the bcc Mo(110) / MnP-type PtSi(010) junction, listed from the bottom up, matched at 14:3 surface cells, strained by up to 2.1%, each crystal's close-packed rows turned from the last one's by 6°; r2SCAN (remark: this method missed its lab check; an idealized interface); work of adhesion (between the lower Mo and the upper PtSi): 3.54 J/m²
coincidence interface of Al3Sc(111) with Ti-terminated TiN(111), near-coincidence 1:4 cell, rotated through 0°, TiN layer under -3.4% and -3.4% in-plane strain; RPBE (remark: the same calculation in r2SCAN missed its lab check; an idealized interface; the partner is strained, as a thick film wouldn't be); work of adhesion: 3.43 J/m²
W-terminated WC-type WC(0001) / bcc Mo(110) junction, bottom → top, 14:15 surface cells, ε_max = 1.1%, close-packed rows ∥; PBEsol (remark: the same calculation in r2SCAN missed its lab check; an idealized interface); work of adhesion (between the lower WC and the upper Mo): 5.71 J/m²
the hcp Ti(0001) / hcp Ru(0001) junction, the lowest in energy of 3 small samples, listed from the bottom up, matched at 13:16 surface cells, strained by up to 1.1%, each crystal's close-packed rows turned from the last one's by 14°, with about 50% of the atoms exchanged at random between the two interfacial planes; RPBE (remark: the same calculation in r2SCAN missed its lab check; the mixing is imposed, and needn't be stable); work of adhesion (between the lower Ti and the upper Ru, including the energy of unmixing): 5.13 J/m²
the fcc Ir(111) / 7 atomic planes of N-terminated rock-salt TaN(111) / fcc Ir(111) junction, listed from the bottom up, matched at 4:3:4 surface cells, strained by up to 0.7%, each crystal's close-packed rows turned from the last one's by 30° then 30°, the two leads twinned; r2SCAN (remark: this method missed its lab check; an idealized interface; a lower structure may exist); work of adhesion (between the TaN and the upper Ir): 1.22 J/m²
the hcp Ru(0001) / 15 atomic planes of N-terminated rock-salt TiN(111) / hcp Ru(0001) junction, listed from the bottom up, matched at 9:7:9 surface cells, strained by up to 1.6%, each crystal's close-packed rows turned from the last one's by 19° then 19°; RPBE (remark: the same calculation in r2SCAN missed its lab check; an idealized interface); work of adhesion (between the TiN and the upper Ru): 1.83 J/m²
NiSi(010)/TaN(111)/NiSi(010) sandwich with MnP-type NiSi and 7 atomic planes of Ta-terminated rock-salt TaN, bottom-to-top order, 3:10:3 commensurate interface supercell (surface cells per layer), max. strain 2.3%, layer-to-layer twist of close-packed rows 7°, then 7°; PBEsol (remark: the same calculation in r2SCAN missed its lab check; an idealized interface; a lower structure may exist); work of adhesion (between the TaN and the upper NiSi): 4.48 J/m²
the fcc Cu(111) / 1 atomic plane of bcc Mo(110) / fcc Cu(111) junction, listed from the bottom up, matched at 10:8:10 surface cells, strained by up to 1.1%, each crystal's close-packed rows turned from the last one's by 6° then 6°, the two leads aligned; PBEsol (remark: the same calculation in r2SCAN missed its lab check; an idealized interface); work of adhesion (between the Mo and the upper Cu): 4.08 J/m²
coincidence interface of Mo(110) with TiN(001), near-coincidence 12:10 cell, rotated through 26.2°, TiN layer under -1.9% and -4.1% in-plane strain; RPBE (remark: the same calculation in r2SCAN missed its lab check; an idealized interface; the partner is strained, as a thick film wouldn't be); work of adhesion: 1.59 J/m²; work of separation (each face keeping its interfacial atoms): 2.26 J/m²
Ti-terminated rock-salt TiN(111) / CsCl-type RuAl(110) junction, listed bottom to top, common cell with 10:6 surface unit cells, peak strain 1.2%, successive crystals' close-packed directions rotated 19°; r2SCAN (remark: this method missed its lab check; an idealized interface); work of adhesion (between the lower TiN and the upper RuAl): 4.73 J/m²
CsCl-type IrAl(110) / Si-terminated fluorite NiSi2(111) junction, listed from the bottom up, strained by up to 1.6%, each crystal's close-packed rows turned from the last one's by 9°; r2SCAN (remark: this method missed its lab check; an idealized interface); work of adhesion (between the lower IrAl and the upper NiSi2): 2.28 J/m²
the coincidence interface of Rh(111) with TiN(001), matched at 16:11 surface cells, rotated by 4.3°, TiN strained by 2.4% and -0.8%; r2SCAN (remark: this method missed its lab check; an idealized interface); work of adhesion: 2.17 J/m²
the fcc Au(111) / fcc Ir(111) junction, listed from the bottom up, matched at 12:13 surface cells, strained by up to 1.5%, each crystal's close-packed rows turned from the last one's by 16°; RPBE (remark: the same calculation in r2SCAN missed its lab check; an idealized interface); work of adhesion (between the lower Au and the upper Ir): 1.72 J/m²
bcc Mo(001) / Ni-terminated CsCl-type NiAl(001) junction, listed bottom to top, common cell with 4:5 surface unit cells, peak strain 0.8%, successive crystals' close-packed directions rotated 27°; r2SCAN (remark: this method missed its lab check; an idealized interface; it has moments that may be an artifact); work of adhesion (between the lower Mo and the upper NiAl): 4.08 J/m²
L12 Al3Sc(111) / CsCl-type IrAl(110) junction, listed bottom to top, common cell with 5:12 surface unit cells, peak strain 1.8%, successive crystals' close-packed directions rotated 19°; r2SCAN (remark: this method missed its lab check; an idealized interface; a layer is distorted or partly rebuilt); work of adhesion (between the lower Al3Sc and the upper IrAl): 2.67 J/m²
the fcc Cu(111) / Zr-terminated CuAl2-type Zr2Si(110) junction, listed from the bottom up, matched at 13:3 surface cells, strained by up to 1.4%, each crystal's close-packed rows turned from the last one's by 11°; RPBE (remark: the same calculation in r2SCAN missed its lab check; an idealized interface); work of adhesion (between the lower Cu and the upper Zr2Si): 2.36 J/m²
the coincidence interface of tetragonal MoSi2(110) with Ti(0001), matched at 4:9 surface cells, rotated by 0.1°, Ti strained by 2.8% and 2.5%; RPBE (remark: the same calculation in r2SCAN missed its lab check; an idealized interface); work of adhesion: 3.52 J/m²
the fcc Cu(111) / Al-terminated Cmmm Al2Ti(001) junction, listed from the bottom up, matched at 18:4 surface cells, strained by up to 2.5%, each crystal's close-packed rows turned from the last one's by 2°; r2SCAN (remark: this method missed its lab check; an idealized interface); work of adhesion (between the lower Cu and the upper Al2Ti): 2.95 J/m²
pair of (110)-oriented C11b MoSi₂ crystals joined through 3 atomic (111) planes of B1-structure TiN with N termination, bottom-to-top order, 3:7:3 commensurate interface supercell (surface cells per layer), max. strain 0.8%, layer-to-layer twist of close-packed rows 19°, then 19°; PBEsol (remark: the same calculation in r2SCAN missed its lab check; an idealized interface); work of adhesion (between the TiN and the upper MoSi2): 3.54 J/m²
fcc Ir(111) / 1 atomic plane of hcp Ti(0001) / fcc Ir(111) junction, bottom/middle/top, surface cell ratio 16:13:16, ε_max = 1.8%, in-plane rotation of close-packed rows between adjacent crystals 14° (lower interface), 14° (upper interface), twin-related leads; RPBE (remark: the same calculation in r2SCAN missed its lab check; an idealized interface; a layer is distorted or partly rebuilt); work of adhesion (between the Ti and the upper Ir): 5.16 J/m²
fcc Rh(111)/hcp Ru(0001)/fcc Rh(111) heterostructure with an Ru thickness of 7 atomic planes, listed from the bottom up, strained by up to 0.4%, close-packed rows parallel, the two leads twinned; r2SCAN (remark: this method missed its lab check; an idealized interface; it has moments that may be an artifact); work of adhesion (between the Ru and the upper Rh): 5.09 J/m²
fcc-Cu(111)/rs-TiC(001)/fcc-Cu(111) with a 4-atomic-layer TiC film, stack listed bottom to top, 5:3:5 surface unit cells, maximum strain 1.8%, twist between close-packed rows of successive crystals 14° then 14°, leads aligned; r2SCAN (remark: this method missed its lab check; an idealized interface); work of adhesion (between the TiC and the upper Cu): 1.99 J/m²
MnP-type NiSi(010) / 7 atomic planes of N-terminated rock-salt TiN(111) / bcc W(110) junction, layers bottom-up, 4:15:16 surface cells, max. strain 4.1%, close-packed directions parallel; PBEsol (remark: the same calculation in r2SCAN missed its lab check; an idealized interface; a lower structure may exist); work of adhesion (between the lower NiSi and the TiN): 3.00 J/m²; work of adhesion (between the TiN and the upper W): 5.75 J/m²
coincidence interface of Cu(111) with O-terminated α-Al2O3(0001), near-coincidence 13:4 cell, rotated through 13.9°, Al₂O₃ layer under -4.2% and -4.2% in-plane strain; PBEsol (remark: the same calculation in r2SCAN missed its lab check; an idealized interface; the partner is strained, as a thick film wouldn't be; the bare oxygen-rich face may have a lower form; its electronic or magnetic state is unsure); work of adhesion: 4.46 J/m²
Al/TiN/Al trilayer of fcc Al(111) and N-terminated rock-salt TiN(111), 7 atomic planes thick, aligned leads, parallel close-packed directions, layers given bottom to top and strained no more than 3.7%; r2SCAN (remark: this method missed its lab check; an idealized interface); work of adhesion (between the TiN and the upper Al): 4.83 J/m²
MnP-type NiSi(010) / CsCl-type IrAl(110) junction, listed bottom to top, common cell with 4:9 surface unit cells, peak strain 1.9%, successive crystals' close-packed directions rotated 9°; PBEsol (remark: the same calculation in r2SCAN missed its lab check; an idealized interface); work of adhesion (between the lower NiSi and the upper IrAl): 3.33 J/m²
hcp Ru(0001) / 4 atomic planes of hcp Re(0001) / hcp Ru(0001) junction, layers bottom-up, max. strain 1.3%, close-packed directions parallel; PBEsol (remark: the same calculation in r2SCAN missed its lab check; an idealized interface); work of adhesion (between the Re and the upper Ru): 6.33 J/m²
coincidence interface of Cu(111) with β-Si3N4(0001), near-coincidence 9:1 cell, rotated through 0°, Si₃N₄ layer under -0.3% and -0.3% in-plane strain; r2SCAN+rVV10 (remark: the same calculation in r2SCAN missed its lab check; an idealized interface); work of adhesion: 2.64 J/m²; work of separation (each face keeping its interfacial atoms): 3.25 J/m²
CsCl-type NiAl(110) / 4 atomic planes of W2N (fcc metal with ordered N in half of its octahedral holes)(001) / CsCl-type NiAl(110) junction, bottom-to-top order, 3:2:3 commensurate interface supercell (surface cells per layer), max. strain 3.7%, layer-to-layer twist of close-packed rows 11°, then 11°; r2SCAN (remark: this method missed its lab check; an idealized interface); work of adhesion (between the W2N and the upper NiAl): 2.81 J/m²
fcc Cu(111) / bcc W(110) junction, listed bottom to top, common cell with 10:8 surface unit cells, peak strain 1.2%, successive crystals' close-packed directions rotated 6°; RPBE (remark: the same calculation in r2SCAN missed its lab check; an idealized interface); work of adhesion (between the lower Cu and the upper W): 3.07 J/m²
C40 NbSi2(0001) / 4 atomic planes of hcp Ru(0001) / C40 NbSi2(0001) junction, layers bottom-up, 1:3:1 surface cells, max. strain 1.6%, close-packed directions parallel; PBEsol (remark: the same calculation in r2SCAN missed its lab check; an idealized interface); work of adhesion (between the Ru and the upper NbSi2): 5.27 J/m²
bcc Mo(110) / R-3m CaSi2(11-20) junction, listed bottom to top, common cell with 10:1 surface unit cells, peak strain 1.4%, successive crystals' close-packed directions rotated 1°; r2SCAN (remark: this method missed its lab check; an idealized interface); work of adhesion (between the lower Mo and the upper CaSi2): 2.77 J/m²